1. CuYP₂S₆ (monolayer, CuInP₂S₆-type), in a form with no polar shift, on the polar form's lattice: DFT-LDA (remark: not checked against measurements) energy relative to the polar form 134.68 meV per 10-atom cell